Computed values

| formula | space group | system | functional | result |
|---|---|---|---|---|
| Ni2Cu2InBi | P-6m2 | - | rSCAN | near-Fermi-level density of states (DOS, window half-width ≈ 0.2 eV) 0.282 states/eV per atom |
| In3Ag2Co2Sb3 | P3m1 | at 8 GPa | r²SCAN+SOC | near-Fermi-level density of states (DOS, window half-width ≈ 0.2 eV) 0.437 states/eV per atom |
| ScAuGa | Imm2 | - | r2SCAN meta-GGA | near-Fermi-level density of states (DOS, window half-width ≈ 0.2 eV) 0.305 states/eV per atom; energy per atom referenced to the P-6m2 structure -18.34 meV/atom |
| body-centered cubic molybdenum | - | -2.25% biaxial strain parallel to (111), zero out-of-plane strain | DFT-LDA | near-Fermi-level density of states (DOS, window half-width ≈ 0.2 eV) 0.616 states/eV per atom; ⟨v_F⟩ 8.188 10⁵ m/s |